Computed values

Compound	Case	Method	Remark	Result
indium zinc oxide (amorphous, 1 In per 5 Zn)	Zn atom (bonded to 5 O at 1.94 to 2.21 Å), pristine, quenched model 4	r2SCAN with semicore states	such values missed their lab check; a learned potential made the glass	⁶⁷Zn quadrupolar coupling constant C_Q -17.6 MHz
amorphous mixed oxide of indium, gallium and zinc in the atomic proportions 5:1:3	Zn atom (bonded to 4 O; 3.87 Å from the defect) at an O vacancy (charge +2; the missing O was bonded to 1 In, 1 Ga and 1 Zn; nearest metals Ga at 1.8 Å, Zn at 2.1 Å, In at 2.4 Å, Zn at 3.3 Å and In at 3.4 Å)	LAK on r2SCAN geometries	such values missed their lab check; a learned potential made the glass	⁶⁷Zn quadrupolar coupling constant C_Q -18.5 MHz
amorphous Ga-Zn oxide (Ga:Zn = 2:1)	Zn atom (bonded to 4 O; 3.33 Å from the defect) at an O vacancy holding one H (charge -1; as H on metal; the missing O was bonded to 3 Ga; nearest metals Ga at 1.5 Å, Ga at 2.0 Å, Zn at 2.7 Å, Ga at 2.8 Å and Zn at 3.4 Å)	r2SCAN meta-GGA	such values missed their lab check; a learned potential made the glass; metals trap two of the electrons	⁶⁷Zn quadrupolar coupling constant C_Q 16.4 MHz; η_Q 0.84
indium zinc oxide (amorphous, 1 In per 3 Zn)	Zn atom (bonded to 4 O at 1.95 to 2.04 Å), pristine, quenched model 7	r2SCAN with semicore states	such values missed their lab check; a learned potential made the glass	⁶⁷Zn quadrupolar coupling constant C_Q 18.7 MHz
amorphous Ga-Zn oxide (Ga:Zn = 1:2)	Zn atom (with a share of the trapped electrons; neighbours O at 2.00, 2.18 and 2.30 Å; nearest metal Zn at 2.44 Å; 2.8 Å from the defect) at an O vacancy holding one H (charge -1; as H on metal; the missing O was bonded to 1 Ga and 3 Zn; nearest metals Ga at 1.8 Å, Zn at 2.1 Å, Zn at 2.2 Å, Zn at 2.8 Å and Zn at 3.2 Å)	HSE06 on r2SCAN geometries	such values missed their lab check; a learned potential made the glass; metals trap two of the electrons, and in HSE06 such forms are almost never as stable as charge +1	⁶⁷Zn quadrupolar coupling constant C_Q -29.7 MHz; η_Q 0.58
indium zinc oxide (amorphous, 2 In per 1 Zn)	Zn atom (bonded to 5 O; 3.32 Å from the defect) at interstitial H (charge -1; as a hydroxyl; nearest metals In at 2.2 Å, In at 2.5 Å, Zn at 2.5 Å, In at 2.9 Å and Zn at 3.2 Å)	r2SCAN meta-GGA	such values missed their lab check; a learned potential made the glass; it may ionize in a larger cell; metals trap two of the electrons, and in HSE06 such forms are almost never as stable as charge +1	⁶⁷Zn quadrupolar coupling constant C_Q -16.7 MHz; η_Q 0.56
gallium zinc oxide (amorphous, 1 Ga per 1 Zn)	Zn atom (bonded to 4 O at 1.90 to 2.01 Å), pristine, quenched model 7	LAK on r2SCAN geometries	such values missed their lab check; a learned potential made the glass	⁶⁷Zn quadrupolar coupling constant C_Q 22.4 MHz
amorphous mixed oxide of indium, gallium and zinc in the atomic proportions 1:1:2	Zn atom (bonded to 4 O; 3.97 Å from the defect) at interstitial H (charge -1; as a hydroxyl; nearest metals Zn at 2.5 Å, Ga at 2.5 Å, Zn at 2.6 Å, Ga at 2.7 Å and Zn at 2.8 Å)	r2SCAN meta-GGA	such values missed their lab check; a learned potential made the glass; metals trap two of the electrons, and in HSE06 such forms are almost never as stable as charge +1; includes a lasting rearrangement of the glass	⁶⁷Zn quadrupolar coupling constant C_Q 12.8 MHz; η_Q 0.80
indium zinc oxide (amorphous, 1 In per 1 Zn)	Zn atom (bonded to 4 O at 1.92 to 2.02 Å) (the lower in coupling of 2 such), pristine, quenched model 7	LAK on r2SCAN geometries	such values missed their lab check; a learned potential made the glass	⁶⁷Zn quadrupolar coupling constant C_Q 17.2 MHz
indium zinc oxide (amorphous, 1 In per 2 Zn)	Zn atom (with a share of the trapped electrons; neighbours O at 1.89, 2.05 and 2.07 Å; nearest metal In at 2.46 Å; 3.06 Å from the defect) at an O vacancy holding one H (charge -1; as H on metal; the missing O was bonded to 3 Zn; nearest metals Zn at 1.7 Å, Zn at 1.7 Å, Zn at 2.8 Å, Zn at 3.1 Å and In at 3.1 Å)	HSE06 on r2SCAN geometries	such values missed their lab check; a learned potential made the glass; it may ionize in a larger cell; metals trap two of the electrons, and in HSE06 such forms are almost never as stable as charge +1; includes a lasting rearrangement of the glass	⁶⁷Zn quadrupolar coupling constant C_Q -26.3 MHz; η_Q 0.59
amorphous mixed oxide of indium, gallium and zinc in the atomic proportions 2:1:2	Zn atom (bonded to 4 O; 3.63 Å from the defect) at interstitial H (charge -1; as a hydroxyl; nearest metals Zn at 2.5 Å, In at 2.8 Å, In at 3.0 Å, In at 3.1 Å and Zn at 3.2 Å)	LAK on r2SCAN geometries	such values missed their lab check; a learned potential made the glass; metals trap two of the electrons, and in HSE06 such forms are almost never as stable as charge +1	⁶⁷Zn quadrupolar coupling constant C_Q -16.9 MHz
gallium zinc oxide (amorphous, 1 Ga per 5 Zn)	Zn atom (bonded to 4 O; 3.82 Å from the defect) at an O vacancy holding two H (charge 0; as two H on metals; the missing O was bonded to 1 Ga and 3 Zn; nearest metals Ga at 1.8 Å, Zn at 2.0 Å, Zn at 2.7 Å, Zn at 2.8 Å and Zn at 3.1 Å)	r2SCAN meta-GGA	such values missed their lab check; a learned potential made the glass	⁶⁷Zn quadrupolar coupling constant C_Q 24.8 MHz; η_Q 0.27
InGaZnO4 in the amorphous state	Zn atom (bonded to 4 O; 3.85 Å from the defect) at interstitial H (charge -1; as H on metal; nearest metals In at 1.8 Å, In at 2.2 Å, Zn at 2.4 Å, Ga at 3.1 Å and Ga at 3.3 Å)	HSE06 on r2SCAN geometries	such values missed their lab check; a learned potential made the glass; usually not the lowest form at this charge; includes a lasting rearrangement of the glass; the sign means little, as η is near 1	⁶⁷Zn quadrupolar coupling constant C_Q -17.2 MHz
amorphous In-Ga-Zn oxide (In:Ga:Zn = 1:4:1)	Zn atom (bonded to 4 O; 3.13 Å from the defect) at an O vacancy holding one H (charge -1; as H on metal; the missing O was bonded to 1 In, 1 Ga and 1 Zn; nearest metals Zn at 2.2 Å, Ga at 2.2 Å, In at 2.5 Å, Ga at 2.8 Å and Zn at 3.1 Å)	HSE06 on r2SCAN geometries	such values missed their lab check; a learned potential made the glass; it may ionize in a larger cell; metals trap two of the electrons, and in HSE06 such forms are almost never as stable as charge +1	⁶⁷Zn quadrupolar coupling constant C_Q -18.3 MHz
amorphous mixed oxide of indium, gallium and zinc in the atomic proportions 1:3:2	Zn atom (with a share of the trapped electrons; neighbours O at 1.98, 2.02 and 2.10 Å; nearest metal Ga at 2.47 Å; 1.61 Å from the defect) at an O vacancy with one H 3.9 Å away (charge -1; as H on metal; the missing O was bonded to 1 Ga and 3 Zn; the metals nearest to the vacant site are Ga at 1.6 Å, Zn at 1.6 Å, Ga at 2.0 Å, Ga at 3.2 Å and Ga at 3.3 Å)	HSE06 on r2SCAN geometries	such values missed their lab check; a learned potential made the glass; it may ionize in a larger cell; metals trap two of the electrons, and in HSE06 such forms are almost never as stable as charge +1	⁶⁷Zn quadrupolar coupling constant C_Q 26.2 MHz; η_Q 0.22
amorphous In-Ga-Zn oxide (In:Ga:Zn = 1:3:6)	Zn atom (bonded to 4 O at 1.93 to 2.11 Å), defect-free, quenched sample 8	r2SCAN with semicore states	such values missed their lab check; a learned potential made the glass	⁶⁷Zn quadrupolar coupling constant C_Q -24.6 MHz
amorphous mixed oxide of indium, gallium and zinc in the atomic proportions 2:1:1	Zn atom (bonded to 4 O; 2.59 Å from the defect) at interstitial H (charge +1; as a hydroxyl; nearest metals Zn at 2.6 Å, In at 2.7 Å, In at 3.0 Å, In at 3.0 Å and In at 3.0 Å)	LAK on r2SCAN geometries	such values missed their lab check; a learned potential made the glass; includes a lasting rearrangement of the glass; the sign means little, as η is near 1	⁶⁷Zn quadrupolar coupling constant C_Q -16.8 MHz
amorphous mixed oxide of indium, gallium and zinc in the atomic proportions 2:1:3	Zn atom (bonded to 4 O; 3.24 Å from the defect) at interstitial H (charge -1; as a hydroxyl; nearest metals Ga at 2.3 Å, Zn at 2.6 Å, Ga at 2.6 Å, In at 2.8 Å and In at 2.8 Å)	HSE06 on r2SCAN geometries	such values missed their lab check; a learned potential made the glass; metals trap two of the electrons, and in HSE06 such forms are almost never as stable as charge +1; includes a lasting rearrangement of the glass; the sign means little, as η is near 1	⁶⁷Zn quadrupolar coupling constant C_Q 19.3 MHz
amorphous mixed oxide of indium, gallium and zinc in the atomic proportions 2:3:1	Zn atom (bonded to 4 O at 1.90 to 2.19 Å), pristine, quenched model 6	r2SCAN with semicore states	such values missed their lab check; a learned potential made the glass	⁶⁷Zn quadrupolar coupling constant C_Q 30.6 MHz
amorphous mixed oxide of indium, gallium and zinc in the atomic proportions 5:1:6	Zn atom (bonded to 4 O; 2.91 Å from the defect) at interstitial H (charge +1; as a hydroxyl; nearest metals In at 2.6 Å, In at 2.7 Å, In at 2.7 Å, Zn at 2.9 Å and Ga at 2.9 Å)	HSE06 on r2SCAN geometries	such values missed their lab check; a learned potential made the glass; includes a lasting rearrangement of the glass	⁶⁷Zn quadrupolar coupling constant C_Q 16.2 MHz
amorphous In-Ga-Zn oxide (In:Ga:Zn = 3:2:1)	Zn atom (bonded to 5 O; 3.92 Å from the defect) at an O vacancy holding one H (charge +1; as H on metal; the missing O was bonded to 1 In, 2 Ga and 1 Zn; nearest metals Ga at 1.9 Å, In at 2.4 Å, Zn at 2.5 Å, Ga at 2.6 Å and Ga at 3.5 Å)	r2SCAN meta-GGA	such values missed their lab check; a learned potential made the glass; the sign means little, as η is near 1	⁶⁷Zn quadrupolar coupling constant C_Q 10.5 MHz; η_Q 0.96